Computed values

F-43m GaP(111)B/P6_3mc CdBr2(0001) [4H polytype] / r²SCAN+rVV10 / work of separation 0.239 J m-2 / shortest distance across the interface 2.68 Å / dipole potential step across the interface 0.759 eV
P6_3/mmc Hf(10-10)/Fm-3m Na2Te(110), fit 3 / r²SCAN+rVV10 (remark: this method failed a lab check: work of separation) / work of separation 1.31 J m-2
Fd-3m ZnFe2O4(100)/Fd-3m Si(100) / r²SCAN+rVV10 / work of separation 3.07 J m-2 / shortest distance across the interface 1.65 Å / dipole potential step across the interface 0.861 eV
Cmcm ZrSi2(010) on Fd-3m Ge(100) / r²SCAN+rVV10 (remark: this method failed a lab check: work of separation) / work of separation 2.19 J m-2
P-3m1 Co2AlSi2(11-20)/I-42d ZnGeP2(110) / r²SCAN+rVV10 (remark: this method failed a lab check: work of separation) / work of separation 1.93 J m-2
Pnma Ni3B(010) on P4/mmm Sr2Nb5O9(001) / r²SCAN+rVV10 / work of separation 2.25 J m-2 / shortest distance across the interface 1.89 Å / work function difference (Ni3B minus Sr2Nb5O9) 1.41 eV
I41/amd Sn(110) on Cmcm AgCuS(010) / r²SCAN+rVV10 (remark: this method failed a lab check: work of separation) / work of separation 0.872 J m-2
Pm-3n Nb3Au(111) on Fddd TiSi2(001) / r²SCAN+rVV10 / work of separation 3.73 J m-2 / shortest distance across the interface 2.49 Å / work function difference (Nb3Au minus TiSi2) 0.285 eV